Calculated properties

r²SCAN gives a Ga atom (neighbours O at 1.85, 1.86 and 1.86 Å; H at 1.61 Å; nearest metal Ga at 3.08 Å; 1.61 Å from the defect) at an O vacancy holding one H (charge +1; as H on metal; the missing O was bonded to 1 In, 2 Ga and 1 Zn; nearest metals Ga at 2.0 Å, Ga at 2.2 Å, Zn at 2.2 Å, In at 2.6 Å and Ga at 2.9 Å) in amorphous oxide with a metal composition of In:Ga:Zn = 2:3:1 (remark: such values missed their lab check; a learned potential made the glass; includes a lasting rearrangement of the glass) a quadrupole coupling C_Q of ⁷¹Ga of 22.4 MHz and a field-gradient asymmetry η of 0.47.
transition-state theory with Eckart tunneling on PBE0-D3(BJ)//ωB97X-D3(BJ) gives the insertion channel of the gas-phase SiH2 + Al(CH3)2Cl reaction leading to Al(SiH2Cl)(CH3)2 (remark: the same calculation in ωB97M-V missed its lab check on rates; in ωB97M-V at 300 °C it's limited by collisions, so only an upper bound; overstated, as the saddle lies below the reactants; may be far slower at low pressure) a log10 of the rate constant in cm³ molecule⁻¹ s⁻¹ (100 °C, high-pressure limit) of -9.3, a log10 of the rate constant in cm³ molecule⁻¹ s⁻¹ (200 °C, high-pressure limit) of -9.3, a log10 of the rate constant in cm³ molecule⁻¹ s⁻¹ (300 °C, high-pressure limit) of -9.2 and a log10 of the rate constant in cm³ molecule⁻¹ s⁻¹ (400 °C, high-pressure limit) of -9.2.
r2SCAN + dilute-defect thermodynamics gives cubic scandium trialuminide (Al3Sc) in Pm-3m, #221 (Sc-rich by 0.2 at.%) (remark: this method missed its lab check on diffusion in compounds; no saddle was resolved above the path's highest minimum; the saddle point is unconfirmed) an effective activation energy at 300 °C of diffusion by the Al interstitial, formation plus migration of 3.61 eV.
r2SCAN on r2SCAN+rVV10 geometries predicts that an O atom (in C8H8O2Ru; bonded to C, and to Ru of the surface; one of 2 alike) of reacted tricarbonyl(1,3-cyclohexadiene)ruthenium (split into C8H8O2Ru (on Ru) and CO (on Ru)) on clean Ru(0001) (coverage = 0.99/nm2) (remark: other products may be lower) has a Bader charge of O (ground state) of -1.14 e, a Bader charge of O (with the core hole, counting its charge) of -0.76 e and an adsorbate's gain of Bader electrons with the core hole (which overstates the charge transfer) of 0.85.
detailed balance with unit sticking on RPBE//rev-vdW-DF2 gives NO(ads) on Si-terminated TiSi2(111), C54 phase (remark: the same calculation in rev-vdW-DF2 missed its lab check on binding energies) a log10 of the desorption rate constant in s⁻¹ (200 °C) of -0.2, a log10 of the desorption rate constant in s⁻¹ (300 °C) of 2.8 and a log10 of the desorption rate constant in s⁻¹ (400 °C) of 4.9.
PBEsol ΔSCF on r2SCAN+rVV10 geometries gives a C atom (bonded to 2 C and N) of intact adsorbed aniline on clean Al(111) (coverage = 0.91/nm2) (remark: not checked against measurements) a core-level C 1s binding-energy shift (relative to C bonded to N and 2 C in gaseous aniline, after adding the adsorbate-free surface's work function) of -1.21 eV.
DD-r2SCAN gives Cd_Si in β-trisilicon tetranitride (overall spin moment 1 μB when the defect charge is +1, 2 μB when it is 0) (remark: the spin is unsure; a lower electronic state was found; one vibration describes it poorly; such values missed their lab check) an effective phonon energy (charge +1, along the +1/0 configuration coordinate) of 79 meV, a Huang Rhys factor (charge 0, from the geometry of charge +1) of 110, an effective phonon energy (charge 0, along the +1/0 configuration coordinate) of 37 meV and an emission width at 0 K (electron capture at charge +1) of 0.90 eV.
RPBE//rev-vdW-DF2 gives BOC(CH3)(CHC(CH3)(O))* → acac* + B* on the Mo(321) surface (acac: acetylacetonate) an activation barrier from the adsorbed reactant of 0.47 eV.